Calculated properties

With rev-vdW-DF2, we obtain for AlH(acac)* on Al-terminated Ni₂Al₃(101̄1) (acac: acetylacetonate) a length of the Al–H bond in the adsorbed state of 1.59 Å.